Computed values

anatase TiO2 with 2 Sc for Ti and 2 F for O in 8 formula units, lowest arrangement found, stress-free, space group C2/m
functional: r²SCAN+rVV10
remark: not checked against measurements
avg. bond distance for Sc: 2.069 Å
smallest nearest-neighbor distance around Sc: 2.033 Å
effective coordination number of Sc: 5.9
largest scandium shift from the ideal position: 0.09 Å
avg. bond distance for Ti: 1.929 Å
smallest nearest-neighbor distance around Ti: 1.804 Å

Ruddlesden-Popper Sr$_2$TiO$_4$ supercell (4 f.u.) containing 1 La on the Sr sublattice and 1 Sc on the Ti sublattice, energetically preferred among sampled configurations, mechanically free, P1 structure
functional: r²SCAN+rVV10
remark: not checked against measurements
avg. bond distance for Sc: 2.049 Å
smallest nearest-neighbor distance around Sc: 2.017 Å
effective coordination number of Sc: 5.9
largest scandium shift from the ideal position: 0.06 Å
largest oxygen shift from the ideal position: 0.29 Å

superlattice of alternating (111) layers of perovskite SrTiO$_3$ and LaScO$_3$, 3/1 cation-layer sequence, zero stress, sp. gr. P1
functional: r²SCAN+rVV10
remark: not checked against measurements; its symmetry isn't settled
avg. bond distance for Sc: 2.064 Å
smallest nearest-neighbor distance around Sc: 2.051 Å
effective coordination number of Sc: 6
largest scandium shift from the ideal position: 0.01 Å
largest oxygen shift from the ideal position: 0.42 Å

anatase cell of 8 TiO$_2$ units with 2 Sc and 2 Sb occupying Ti positions, energetically preferred among sampled configurations, mechanically free, P2221 structure
functional: r²SCAN+rVV10
remark: not checked against measurements
avg. bond distance for Sc: 2.081 Å
effective coordination number of Sc: 5.9
avg. bond distance for Ti: 1.951 Å
effective coordination number of Ti: 5.8
avg. bond distance for Sb: 1.977 Å
effective coordination number of Sb: 6